Calculated properties

According to PBEsol, AgBO₂ (silver metaborate) [C2/m] has an average nearest-neighbor distance around Ag (CN = 2) of 2.145 Å.
According to HSE06+D3, CuAgB₂O₄ [C2] has an average nearest-neighbor distance around Ag (CN = 2) of 2.094 Å and an average nearest-neighbor distance around Cu (CN = 2) of 1.953 Å.
According to PBEsol, AgAsO₂ [P2₁/m] has an average nearest-neighbor distance around Ag (CN = 2) of 2.119 Å.